Computed values

amorphous GeSe, reaction Ge-Ge + H2 → Ge-H + H-Ge of one molecule with one Ge-Ge bond, at one 2.5 Å bond picked for a low product, with the attacked Ge bonded to 3 Se and 1 Ge, and the leaving Ge to 4 Ge at angles of 82°, 107° and 112° to the bond, with the molecule beside it, before it reacts by r2SCAN+rVV10 (remark: a learned potential made the glass) → net Bader charge of the germanium atom under attack 0.72 e, q_Bader(leaving Ge) 0.08 e, Bader charge q of the attacking H from the incoming molecule -0.02 e, AIM charge on the hydrogen atom being transferred -0.04 e